Simulation summary

Within at 0 K, r²SCAN+rVV10, potassium lithium mercury sulfide (KLiHgS2) in I-4m2 is found to have a largest clamped electro-optic coefficient of 5.28 pm/V, a maximum clamped electro-optic figure of merit n³r of 59.6 pm/V and a clamped (n³r/ε)_max with ε along the field of 4.83 pm/V.
layered perovskite La2Ti2O7 in P2_1 was studied in at 0 K, r²SCAN, where its largest clamped electro-optic coefficient equals 21.23 pm/V, its constant-strain EO figure of merit n³r in the most favorable direction equals 258.4 pm/V and its maximum clamped n³r/ε (ε along the applied field) equals 4.88 pm/V.
Within at 0 K, r²SCAN, CsBe2(BO3)F2 in R32 is found to have a largest clamped electro-optic coefficient of 0.42 pm/V, a constant-strain EO figure of merit n³r in the most favorable direction of 1.5 pm/V and a maximum clamped n³r/ε (ε along the applied field) of 0.29 pm/V.
Within at 0 K, the Pockels tensor, LiAsP2O7 in P2_1/c is found to have a largest clamped electro-optic coefficient of 0.00 pm/V, a maximum clamped n³r/ε (ε along the applied field) of 0.00 pm/V and a constant-strain EO figure of merit n³r in the most favorable direction of 0.0 pm/V.
Within at 0 K, r²SCAN, Li2AuPS4 in C2 is found to have a largest clamped electro-optic coefficient of 7.54 pm/V, a constant-strain EO figure of merit n³r in the most favorable direction of 86.1 pm/V and a maximum clamped n³r/ε (ε along the applied field) of 9.93 pm/V.
Within at 0 K, r²SCAN, K4Ge2SiTe6 in P21 is found to have a largest clamped electro-optic coefficient of 13.10 pm/V, a constant-strain EO figure of merit n³r in the most favorable direction of 253.6 pm/V and a maximum clamped n³r/ε (ε along the applied field) of 11.77 pm/V.
Within at 0 K, the Pockels tensor, NaGaGe2O6 in C2/c is found to have a largest clamped electro-optic coefficient of 0.00 pm/V, a maximum clamped n³r/ε (ε along the applied field) of 0.00 pm/V and a constant-strain EO figure of merit n³r in the most favorable direction of 0.0 pm/V.
CsAu2F7 in P1 was studied in at 0 K, r²SCAN, where its largest clamped electro-optic coefficient equals 3.54 pm/V, its maximum clamped electro-optic figure of merit n³r equals 12.7 pm/V and its clamped (n³r/ε)_max with ε along the field equals 3.24 pm/V.
lithium calcium magnesium arsenide (Li5Ca4MgAs5) in R3m was studied in at 0 K, r²SCAN+rVV10, where its largest clamped electro-optic coefficient equals 5.43 pm/V, its constant-strain EO figure of merit n³r in the most favorable direction equals 135.7 pm/V and its maximum clamped n³r/ε (ε along the applied field) equals 4.58 pm/V.
Within at 0 K, r²SCAN+rVV10, wurtzite CdTe is found to have a largest clamped electro-optic coefficient of 6.10 pm/V, a maximum clamped electro-optic figure of merit n³r of 121.6 pm/V and a clamped (n³r/ε)_max with ε along the field of 11.69 pm/V.
CsZnPO4 in Pnma was studied in at 0 K, the Pockels tensor, where its largest clamped electro-optic coefficient equals 0.00 pm/V, its maximum clamped n³r/ε (ε along the applied field) equals 0.00 pm/V and its constant-strain EO figure of merit n³r in the most favorable direction equals 0.0 pm/V.
Within at 0 K, r²SCAN, potassium vanadium molybdenum oxide (KVMo2O9) in Cm is found to have a largest clamped electro-optic coefficient of 50.34 pm/V, a constant-strain EO figure of merit n³r in the most favorable direction of 593.0 pm/V and a maximum clamped n³r/ε (ε along the applied field) of 16.00 pm/V.
Within at 0 K, r²SCAN+rVV10, LiLaSnSe4 in Ama2 is found to have a largest clamped electro-optic coefficient of 7.12 pm/V, a maximum clamped electro-optic figure of merit n³r of 131.0 pm/V and a clamped (n³r/ε)_max with ε along the field of 8.42 pm/V.
Ca8Sb4H2O in I4/mmm was studied in at 0 K, the Pockels tensor, where its largest clamped electro-optic coefficient equals 0.00 pm/V, its clamped (n³r/ε)_max with ε along the field equals 0.00 pm/V and its maximum clamped electro-optic figure of merit n³r equals 0.00 pm/V.
RbZn2(BO3)Br2 in R32 was studied in at 0 K, r²SCAN, where its largest clamped electro-optic coefficient equals 0.49 pm/V, its constant-strain EO figure of merit n³r in the most favorable direction equals 1.9 pm/V and its maximum clamped n³r/ε (ε along the applied field) equals 0.44 pm/V.
Within at 0 K, r²SCAN, ordered Mg0.25Hg0.5Zn0.25S in Pc is found to have a largest clamped electro-optic coefficient of 6.83 pm/V, a clamped (n³r/ε)_max with ε along the field of 8.14 pm/V and a maximum clamped electro-optic figure of merit n³r of 104.5 pm/V.